Simulation summary

- Mn2Pd3 (space group I4/mmm): r2SCAN meta-GGA shear modulus 63 GPa, Young's modulus 166 GPa